Calculated properties

Crystal  Case  Functional  Remark  Result
hydroxylated anatase TiO2(001) surface (4.7 terminal OH/nm²)  Ti atom (in C11H19O2Ti; bonded to 2 O and 5 C, and to O of the surface) of the adsorbed product of the step O-Ti(C5Me5)(OMe)2* + H2O → O-Ti(C5Me5)(OH)(OMe)* + MeOH (earlier: Ti(C5Me5)(OMe)3 binds at O-H and loses OMe as MeOH), θ = 0.78 nm⁻²  PBEsol ΔSCF on r²SCAN+rVV10 geometries  not checked against measurements; the real surface's full reconstruction is left out; the product may have lower forms; less sure for a transition metal in a compound  core-level Ti 2p3/2 binding-energy shift (relative to Ti bonded to 3 O and 5 C in gaseous Ti(C5Me5)(OMe)3) 0.91 eV
TiN(100) (clean surface)  surface Ti atom (bonded to 5 N, and to C of the adsorbate; 0.1 Å above the adsorbate-free surface's top heavy atom) beside the adsorbed product of the step ZnEt2 → ZnEt* + Et*, θ = 0.86 nm⁻²  PBEsol ΔSCF on r²SCAN+rVV10 geometries  its lab check passed, but had no case like this; the product may have lower forms  EB(Ti 2p3/2) − EB(substrate Ti 2p3/2) 0.23 eV